D022 NbAl3 [I4/mmm, tetragonal], neutral Nb-on-Al antisite (site 2 of 2), 36-atom cell, Nb-rich growth conditions | optB86b-vdW (remark: doubtful: it includes the strain energy of another functional's geometry) | formation enthalpy: 1.52 eV
Sc2AuAg3 [P4mm, tetragonal], In-for-Au substitution, 1 in every 4 substituted | GGA-PBEsol (remark: doubtful) | substitutional energy: 0.81 eV
FrScSe2 (11-20) surface [P6_3/mmc, hexagonal], t_film = 10.0 Å | N12-SX | ionization potential: 4.06 eV
Fe2PtPdNi2 (1 0 1) surface [P4/mmm, tetragonal], t_film = 5.1 Å | HSE | work function φ: 4.32 eV
Li2PbGeSe4 [I-42m, tetragonal], neutral Se-on-Pb antisite, supercell size: 32 atoms | HSE | computed maximum gap around the Fermi energy: 1.853 eV | computed occupied-unoccupied gap: 1.853 eV
KInSe (1 1 0) surface [Cmcm, orthorhombic], t_film = 11.8 Å | WC | electron affinity: 3.65 eV
Hf3Zr3C2N4 [P3m1], Ge substituting for C (next to 6 Zr), 1 in 6 | r²SCAN | mean density of states in a window of roughly ±0.4 eV centred on EF: 0.271 states/eV per atom
In5GaP4As2 [P3m1], neutral As-on-In antisite (site 5 of 5), 36-atom cell, from the pure elements | r²SCAN | formation enthalpy: 2.23 eV
MgGa2Al2 (1 0 0) surface [I4/mmm, tetragonal], t_film = 6.2 Å | PBEsol+D3(BJ) (remark: doubtful) | work function φ: 4.42 eV
Ni4Cu4Zn (0 0 1) surface [I4/mmm, tetragonal], t_film = 3.6 Å | vdW-DF3-opt1 | mean density of states in a window of roughly ±0.2 eV centred on EF: 1.478 states/eV per atom
Cd2SSe (1 1 0) surface [I4_1/amd, tetragonal], t_film = 3.9 Å | GGA-PBEsol | surface energy: 0.44 J/m^2
ZrTiAs2Te2 [Imm2, orthorhombic], neutral Te-on-Ti antisite, 30-atom host supercell, chemical potentials taken from the elemental phases | LDA (remark: doubtful: it includes the strain energy of another functional's geometry) | formation enthalpy: 4.06 eV
Sr2In2O5 [C2/m] | SevenNet-0 (machine-learned potential) (remark: without LO-TO splitting) | highest optical phonon frequency at Γ: 530 1/cm
Sr2CaIn2As4 [C2/m, monoclinic] | HSE | computed band gap: 0.93 eV
Cd4Zn2S5Te [P3m1, trigonal], neutral missing Zn atom (next to 4 S), supercell size: 36 atoms | r2SCAN+rVV10 (remark: doubtful: the moment doesn't fit the electron count, so bands are partly filled on this k-mesh) | net spin magnetization integrated over the cell: 1 μB | maximum spin magnetic moment on a single atom: 0.261 μB
Cs4BeP2 [R-3m, rhombohedral] | LDA | elastic tensor component C33: 39.71 GPa | elastic tensor component C44: 5.75 GPa | ν (Hill average): 0.311 | isotropic aggregate VP: 2.706 km/s | polycrystalline transverse sound velocity: 1.416 km/s | θD from the mean sound velocity: 142.2 K
Ba2LaSbO6 [C2/m], F substituting for O (4-fold site), 1 in 24 | r²SCAN | unit-cell parameter a: 10.63 Å | b-axis lattice constant: 6.176 Å | unit-cell parameter c: 6.138 Å | volumetric strain based on volume per atom: 1.672 %
CaAl4O7 [C2/c], C substituting for O (site 1 of 4), 1 in 28 | r²SCAN | net spin magnetization integrated over the cell: 2 μB | maximum spin magnetic moment on a single atom: 1.040 μB
La2SnO, film, in (001) orientation,, ~9 Å thick, indexed on the ordered crystal's axes | optB88-vdW | work function φ: 2.80 eV
Nb6CN2 (10-10) surface [P-31m, trigonal], t_film = 18.4 Å | HSE | computed band gap: 0.00 eV
Ti4In2CO [P-3m1, trigonal] | AM05 | mean density of states in a window of roughly ±0.4 eV centred on EF: 0.561 states/eV per atom
BaCuAlSi2 [I-4m2], (100) surface, 6.5 Å film | HSE (remark: doubtful: it includes the strain energy of another functional's geometry) | surface energy: 0.87 J/m^2
Hg2ZnTe3 [Cc, monoclinic] | Stillinger-Weber (force field) (remark: without LO-TO splitting) | highest optical phonon frequency at Γ: 260 1/cm
HfTe2 [R-3m, rhombohedral], 2D sheet, N = 3 layers | r2SCAN+D3(BJ) | average nearest-neighbor distance ⟨dNN⟩: 2.880 Å | z_max − z_min of the atomic positions: 17.42 Å | mean layer spacing: 6.961 Å
AlZrTaO6 (1 0 0) surface [P4_2nm, tetragonal], t_film = 7.0 Å | r²SCAN | electron affinity: 4.32 eV
AgGaTe2 [I-42d], Se substituting for Ga, 1 in 8 | GGA-PBEsol | unit-cell parameter a: 6.274 Å | unit-cell parameter c: 12.26 Å | average distance from the dopant site to its 4 nearest neighbors: 2.877 Å | volumetric strain based on volume per atom: 1.172 %
Sc6Cu2O [P2_1/c, monoclinic], neutral missing Sc atom (site 2 of 3), 36-atom host supercell, chemical potentials taken from the elemental phases | r2SCAN+D3(BJ) | formation enthalpy: 2.41 eV
FeNi6 [R-3], (10-11) surface, 4.1 Å film | r2SCAN+SOC | work function φ: 4.19 eV
YFeF6 [C2/m], (100) surface, 10.5 Å film | LDA | total magnetic moment per atom: 0.62 Bohr magnetons per atom
HfTa2C2 (0 1 0) surface [Immm, orthorhombic], t_film = 4.3 Å | WC (remark: doubtful: it includes the strain energy of another functional's geometry) | surface energy: 2.75 J/m^2
V6IrAu [Pm-3, cubic] | rev-vdW-DF2 | mean density of states in a window of roughly ±0.4 eV centred on EF: 1.084 states/eV per atom
KNaPH [P3m1], (11-20) surface, 9.9 Å film | HISS (remark: doubtful: it includes the strain energy of another functional's geometry) | surface energy: 0.42 J/m^2